Computed values

WC run on hexagonal WMo3S8 in P-6m2 (remark: doubtful: it includes the strain energy of another functional's geometry) finished: ΔE_f = -1.0 eV per atom
DFT (PBEsol) run on orthorhombic Al2GaBNAs3 in Amm2 finished: ΔE_f = -0.3 eV per atom
AM05 run on HfTiW2Si4 in Pmm2 (remark: doubtful: it includes the strain energy of another functional's geometry) finished: ΔE_f = -0.3 eV per atom
r2SCAN+rVV10 run on hexagonal CoVS2Se2 in P-6m2 (remark: doubtful: it includes the strain energy of another functional's geometry) finished: ΔE_f = -0.5 eV per atom
DFT (PBEsol) run on orthorhombic Cu2HgSiTe4 in Ama2 finished: ΔE_f = -0.1 eV per atom
DFT (PBE) run on rhombohedral FeNiSi2O6 in R-3 finished: ΔE_f = -1.6 eV per atom
DFT-LDA run on ZrSSe in C2 finished: ΔE_f = -1.6 eV per atom
RPBE run on orthorhombic Mn2FeCo in Pmm2 (remark: doubtful: it includes the strain energy of another functional's geometry) finished: ΔE_f = 0.1 eV per atom